Crystal & System & Functional & Remark & Result \\
\hline
isolated neutral Mo–Ta atom pair & lowest electronic state found, head-on collision, by centre-of-mass energy & scalar-relativistic r²SCAN & not checked against measurements & distance of closest approach (at 300 eV) 0.932 Å; distance of closest approach (at 1000 eV) 0.706 Å; distance of closest approach (at 3000 eV) 0.521 Å \\
isolated neutral B–Cr atom pair & lowest electronic state found, head-on collision, by centre-of-mass energy & scalar-relativistic r²SCAN & not checked against measurements & distance of closest approach (at 1000 eV) 0.310 Å; distance of closest approach (at 3000 eV) 0.1877 Å \\
isolated neutral B–Mg atom pair & lowest electronic state found, head-on collision, by centre-of-mass energy & scalar-relativistic PBE0 & not checked against measurements & distance of closest approach (at 1 eV) 1.733 Å; distance of closest approach (at 3 eV) 1.540 Å; distance of closest approach (at 10 eV) 1.253 Å; distance of closest approach (at 30 eV) 0.916 Å; distance of closest approach (at 100 eV) 0.625 Å; distance of closest approach (at 300 eV) 0.4293 Å \\
isolated neutral Tl–Bi atom pair & lowest electronic state found, head-on collision, by centre-of-mass energy & scalar-relativistic r²SCAN & not checked against measurements & distance of closest approach (at 300 eV) 1.087 Å; distance of closest approach (at 1000 eV) 0.824 Å; distance of closest approach (at 3000 eV) 0.614 Å \\
isolated neutral Be–Rh atom pair & lowest electronic state found, head-on collision, by centre-of-mass energy & scalar-relativistic LDA & not checked against measurements & distance of closest approach (at 1 eV) 1.358 Å; distance of closest approach (at 3 eV) 1.294 Å; distance of closest approach (at 10 eV) 1.145 Å; distance of closest approach (at 30 eV) 0.964 Å; distance of closest approach (at 100 eV) 0.746 Å; distance of closest approach (at 300 eV) 0.542 Å \\
isolated neutral B–Ni atom pair & lowest electronic state found, head-on collision, by centre-of-mass energy & scalar-relativistic CCSD(T) & not checked against measurements & distance of closest approach (at 1 eV) 1.245 Å; distance of closest approach (at 3 eV) 1.183 Å; distance of closest approach (at 10 eV) 1.046 Å; distance of closest approach (at 30 eV) 0.874 Å; distance of closest approach (at 100 eV) 0.678 Å; distance of closest approach (at 300 eV) 0.501 Å \\
an isolated pair of neutral C and Tc atoms & lowest electronic state found, head-on collision, by centre-of-mass energy & scalar-relativistic MP2 & not checked against measurements & distance of closest approach (at 1000 eV) 0.4016 Å; distance of closest approach (at 3000 eV) 0.2583 Å \\
isolated neutral V–Os atom pair & lowest electronic state found, head-on collision, by centre-of-mass energy & scalar-relativistic CCSD(T) & not checked against measurements & distance of closest approach (at 300 eV) 0.841 Å; distance of closest approach (at 1000 eV) 0.632 Å; distance of closest approach (at 3000 eV) 0.4542 Å \\